{"compound": "gas-phase DEA reaction ReO3Br + e⁻ → ReO2Br⁻ + O", "method": "CCSD(T)//ωB97X-D3(BJ)", "remark": "not checked against measurements; a large triples correction", "minimum energy thermochemically required for the reaction at 0 K [eV]": 3.48}
{"compound": "gas-phase dissociative ionization e⁻ + PHMe → PMe⁺ + H + 2 e⁻", "method": "ωB97M-V//ωB97X-D3(BJ)", "remark": "not checked against measurements", "minimum energy thermochemically required for the reaction at 0 K [eV]": 11.90}
{"compound": "the gas-phase ion-pair formation e⁻ + Ir(CO)(NH3) → Ir(CO)⁻ + NH3⁺ + e⁻", "method": "PBE0-D3(BJ)//ωB97X-D3(BJ)", "remark": "not checked against measurements; includes a large, rough spin-orbit shift", "minimum energy thermochemically required for the reaction at 0 K [eV]": 10.63}
{"compound": "the gas-phase ion-pair formation e⁻ + MoCl3(NEtMe) → MoCl2(NEtMe)⁺ (rearranged) + Cl⁻ + e⁻", "method": "r2SCAN-D4//ωB97X-D3(BJ)", "remark": "not checked against measurements", "minimum energy thermochemically required for the reaction at 0 K [eV]": 7.42}
{"compound": "gas-phase DEA reaction MoO2ClBr + e⁻ → MoOClBr⁻ + O", "method": "ωB97M-V//ωB97X-D3(BJ)", "remark": "not checked against measurements; unsure, as CCSD(T) disagrees", "minimum energy thermochemically required for the reaction at 0 K [eV]": 3.47}
{"compound": "electron-induced loss of a singly charged iodine cation from gas-phase LaI3 leaving neutral LaI2 and 2 free electrons", "method": "ωB97M-V//ωB97X-D3(BJ)", "remark": "not checked against measurements; includes a large, rough spin-orbit shift", "minimum energy thermochemically required for the reaction at 0 K [eV]": 14.22}
{"compound": "gas-phase dissociative electron attachment e⁻ + BMe2Br → BMeBr⁻ + CH3", "method": "B2GP-PLYP-D3(BJ)//ωB97X-D3(BJ)", "remark": "not checked against measurements", "minimum energy thermochemically required for the reaction at 0 K [eV]": 3.69}
{"compound": "WHF2⁺ formation from gas-phase WH2F2 (e⁻ + WH2F2 → WHF2⁺ + H + 2e⁻)", "method": "PBE0-D3(BJ)//ωB97X-D3(BJ)", "remark": "not checked against measurements; a ground state's spin is unsure", "minimum energy thermochemically required for the reaction at 0 K [eV]": 11.10}
{"compound": "gas-phase DEA reaction PbOCl + e⁻ → PbCl⁻ + O", "method": "ωB97M-V//ωB97X-D3(BJ)", "remark": "not checked against measurements", "minimum energy thermochemically required for the reaction at 0 K [eV]": 1.43}
{"compound": "B(AsH3)⁺ formation from gas-phase BCl(AsH3) (e⁻ + BCl(AsH3) → B(AsH3)⁺ + Cl + 2e⁻)", "method": "CCSD(T)//ωB97X-D3(BJ)", "remark": "not checked against measurements; the neutral has a lower form", "minimum energy thermochemically required for the reaction at 0 K [eV]": 11.69}
{"compound": "dissociative electron attachment to gas-phase RuO(OH)2 producing RuO(OH)⁻ and OH", "method": "r2SCAN-D4//ωB97X-D3(BJ)", "remark": "not checked against measurements; a ground state's spin is unsure", "minimum energy thermochemically required for the reaction at 0 K [eV]": 2.23}
{"compound": "gas-phase dissociative ionization e⁻ + C5F10O → i-C3F7⁺ + CF3CO + 2 e⁻", "system": "parent molecule: perfluoro(3-methyl-2-butanone)", "method": "PBE0-D3(BJ)//ωB97X-D3(BJ)", "minimum energy thermochemically required for the reaction at 0 K [eV]": 13.13}
{"compound": "the gas-phase dissociative electron attachment e⁻ + AlMe(NHMe) → AlMe + NHMe⁻", "method": "CCSD(T)//ωB97X-D3(BJ)", "remark": "not checked against measurements", "minimum energy thermochemically required for the reaction at 0 K [eV]": 2.22}
{"compound": "electron-induced loss of a singly charged chlorine cation from gas-phase CoCl2 leaving neutral CoCl and 2 free electrons", "method": "B2GP-PLYP-D3(BJ)//ωB97X-D3(BJ)", "remark": "not checked against measurements; spin-contaminated; an electronic state is unsure", "minimum energy thermochemically required for the reaction at 0 K [eV]": 17.48}
{"compound": "N2H⁺ formation from gas-phase N2H2 (e⁻ + N2H2 → N2H⁺ + H + 2e⁻)", "system": "parent molecule: diazene", "method": "B2GP-PLYP-D3(BJ)//ωB97X-D3(BJ)", "remark": "this method's mean absolute error is over its lab check's limit", "minimum energy thermochemically required for the reaction at 0 K [eV]": 10.75}
{"compound": "NH2⁺ + Ga + 2e⁻ fragmentation channel of gas-phase Ga(NH2) under electron ionization", "method": "B2GP-PLYP-D3(BJ)//ωB97X-D3(BJ)", "remark": "not checked against measurements", "minimum energy thermochemically required for the reaction at 0 K [eV]": 14.77}
{"compound": "ion-pair production in the gas phase (e + Zn(SiCl3)Cl → Zn(SiCl3)⁺ + Cl⁻ + e)", "method": "ωB97M-V//ωB97X-D3(BJ)", "remark": "not checked against measurements", "minimum energy thermochemically required for the reaction at 0 K [eV]": 8.14}
{"compound": "gas-phase dissociative electron attachment e⁻ + AlHEt2 → AlHEt⁻ + C2H5", "method": "B2GP-PLYP-D3(BJ)//ωB97X-D3(BJ)", "remark": "not checked against measurements", "minimum energy thermochemically required for the reaction at 0 K [eV]": 2.29}
{"compound": "gas-phase dissociative ionization e⁻ + MeSH → CH3⁺ + SH + 2 e⁻", "system": "parent molecule: methanethiol", "method": "CCSD(T)//ωB97X-D3(BJ)", "remark": "not checked against measurements", "minimum energy thermochemically required for the reaction at 0 K [eV]": 12.90}
{"compound": "WOI2⁺ formation from gas-phase WO2I2 (e⁻ + WO2I2 → WOI2⁺ + O + 2e⁻)", "method": "r2SCAN-D4//ωB97X-D3(BJ)", "remark": "not checked against measurements", "minimum energy thermochemically required for the reaction at 0 K [eV]": 15.29}
{"compound": "gas-phase ion-pair formation e⁻ + CH3CF=CH2 → CH2=CF⁻ + CH3⁺ + e⁻", "system": "parent molecule: 2-fluoropropene", "method": "CCSD(T)//ωB97X-D3(BJ)", "remark": "not checked against measurements", "minimum energy thermochemically required for the reaction at 0 K [eV]": 12.81}
{"compound": "gas-phase dissociative ionization e⁻ + InH(NEt2) → InH⁺ + NEt2 + 2 e⁻", "method": "CCSD(T)//ωB97X-D3(BJ)", "remark": "not checked against measurements", "minimum energy thermochemically required for the reaction at 0 K [eV]": 9.14}
{"compound": "gas-phase dissociative electron attachment e⁻ + SiMe(NCO) → Si(NCO) + CH3⁻", "method": "CCSD(T)//ωB97X-D3(BJ)", "remark": "not checked against measurements", "minimum energy thermochemically required for the reaction at 0 K [eV]": 3.06}
{"compound": "ion-pair production in the gas phase (e + PO2F → POF⁺ + O⁻ + e)", "method": "ωB97M-V//ωB97X-D3(BJ)", "remark": "not checked against measurements", "minimum energy thermochemically required for the reaction at 0 K [eV]": 15.04}